{"formula": "rhombohedral YAlSe3", "sg": "R-3c, rhombohedral", "xc": "PBEsol", "enthalpy of formation [eV per atom]": -1.19}
{"formula": "FeCo2O4", "sg": "Imma", "xc": "PBE+U", "volume [Å³ per atom]": 10.3}
{"formula": "MnSi2", "sg": "I4/mcm", "xc": "LDA", "DOS within ~0.2 eV of E_F [states/eV per atom]": 0.592, "Hill-averaged shear modulus G_H [GPa]": 127.0, "Hill-averaged Young's modulus [GPa]": 315.4, "second-order elastic constant C11 [GPa]": 414.3, "second-order elastic constant C12 [GPa]": 99.48, "second-order elastic constant C13 [GPa]": 102.1}
{"formula": "rhombohedral AlInO3", "sg": "R3c, rhombohedral", "case": "at 10 gigapascals", "xc": "PBE", "hole effective mass (harmonic mean over directions) [mₑ]": 2.796}
{"formula": "trigonal Cd2Mg6S5Se3", "sg": "P3m1, trigonal", "xc": "PBEsol", "a [Å]": 4.108, "c-axis lattice parameter [Å]": 26.66, "D_calc [g/cm3]": 3.271, "mean nearest-neighbor separation [Å]": 2.483, "shortest center-to-vertex distance in the S coordination polyhedron [Å]": 2.440, "longest S bond length in the first coordination shell [Å]": 2.522}
{"formula": "orthorhombic ZrTaC2", "sg": "Pmm2, orthorhombic", "case": "+0.5% isotropic strain within the (010) plane", "xc": "PBE", "DOS within ~0.2 eV of E_F [states/eV per atom]": 0.677, "avg. Fermi velocity v_F [10⁵ m/s]": 3.126, "strain energy per atom [meV atom⁻¹]": 1.038, "mean in-plane stress σ_∥ (positive = tensile) [GPa]": 2.685}
{"formula": "monoclinic CdSnO3", "sg": "Cm, monoclinic", "xc": "MACE-MPA-0 (machine-learned potential)", "remark": "without LO-TO splitting", "highest-frequency Γ mode without LO–TO splitting [cm^-1]": 685}
{"formula": "InGa2AlAs4", "sg": "Pm", "xc": "PET-OMAD-S (machine-learned potential)", "volume [Å³ per atom]": 24.1}